Calculated properties

AuPdTa3 (I4mm, no. 107) / r2SCAN / L* 77 / a* value 1 / b* value -1 / C*_ab 1
Mg3AgAu5 (P63/mcm) / r2SCAN / L* 91 / a* value 2 / b* value 6 / C*_ab 6
Cu2EuBaSb2 (P-3m1, no. 164) / r2SCAN+rVV10 / L* 76 / a* value -4 / b* value 9 / C*_ab 10
ZnAu4Mg2Ge (R-3m, no. 166) / r2SCAN / L* 89 / a* value -1 / b* value -2 / C*_ab 2
Zr3Se4 (P6_3/m, no. 176) / r2SCAN+rVV10 / L* 60 / a* value -2 / b* value -1 / C*_ab 2
NiPt2Si (Fmmm, no. 69) / r2SCAN / L* 80 / a* value 1 / b* value 3 / C*_ab 3
Al4Ir2NiCa (R-3m, no. 166) / r2SCAN / L* 79 / a* value 0.00 / b* value 10 / C*_ab 10
MnZrC (P-62m, no. 189) / r2SCAN / L* 79 / a* value -2 / b* value 8 / C*_ab 8
Ga4AgPd3Ba2 (P-4m2, no. 115) / r2SCAN / L* 87 / a* value -7 / b* value 13 / C*_ab 14
Ce2N2H (P-3m1) / r2SCAN / L* 64 / a* value 0.00 / b* value -2 / C*_ab 2
SrCoGa (P4/nmm) / r2SCAN+rVV10 / L* 77 / a* value 1 / b* value 8 / C*_ab 8
Ga5CoZr (P4/mmm, no. 123) / r2SCAN / L* 74 / a* value 3 / b* value -5 / C*_ab 6
BaSrAg4 (Immm) / r2SCAN / L* 83 / a* value -3 / b* value 6 / C*_ab 7
Pt2ZrHf2 (P4/mbm, no. 127) / r2SCAN / L* 80 / a* value 0.00 / b* value 4 / C*_ab 4
Sn2AsSe (I41/amd) / r2SCAN+rVV10 / L* 85 / a* value -4 / b* value -3 / C*_ab 5
Ga3RuTm (Pm-3m, no. 221) / r2SCAN / L* 78 / a* value -1 / b* value 4 / C*_ab 4
AuTa2C (P6_3/mmc, no. 194) / r2SCAN / L* 75 / a* value 4 / b* value 4 / C*_ab 6
IrPt4 (I4/m) / r2SCAN / L* 90 / a* value 0.00 / b* value 2 / C*_ab 2
Pd2CoTe6 (C2/m, no. 12) / r2SCAN+rVV10 / L* 84 / a* value 1 / b* value 2 / C*_ab 2
Zn17Yb2 (R-3m, no. 166) / r2SCAN / L* 83 / a* value 0.00 / b* value -5 / C*_ab 5
TaZr5Ge4 (P4/m, no. 83) / r2SCAN / L* 74 / a* value 0.00 / b* value 3 / C*_ab 3
RhPdSi2 (Pmc21) / r2SCAN / L* 72 / a* value 0.00 / b* value -4 / C*_ab 4
Pd2Pt8In (C2/m) / r2SCAN / L* 88 / a* value 0.00 / b* value 4 / C*_ab 4
Ni2Lu Laves phase (Fd-3m, no. 227) / r2SCAN / L* 83 / a* value -3 / b* value 7 / C*_ab 8